r2SCAN on HSE06 geometries gives a H interstitial defect neighboring a H interstitial defect (H_i–H_i) in h-BN (at the measured lattice, charge +1, spin 1/2, about Cs symmetry, nucleus: B with 1 H at 1.34 Å and 3 N at 1.46 to 1.56 Å, 1.34 Å from the atom with the most spin) (remark: this charge is never the stable one; in a test radical the isotropic part was over 25% off the all-electron value) an isotropic hyperfine parameter a for ¹¹B of -6.60 MHz and an axial part b of the boron-11 hyperfine tensor (where A∥ = a + 2b) of 11.1 MHz.